Simulation summary

1. hydrogenated amorphous carbon (a-C:H, 36 at.% H, C96H54 cell), reaction C=C + H2O → C(OH)-CH of one molecule with one C=C bond, at one 1.34 Å bond picked for a low transition state, with the attacked C bonded to 3 C, and the double bond's other C to 1 H and 2 C at angles of 116° and 128° to the bond, with the molecule beside it, before it reacts: r2SCAN+rVV10 (remark: the glass is a bond-switching model) distance from the attacked C to the double bond's other C 1.35 Å, r(C_attacked–O_molecule) 3.21 Å, distance between the attacking molecule's oxygen and the transferring hydrogen 0.97 Å, distance from the double bond's other C to the transferred H 2.60 Å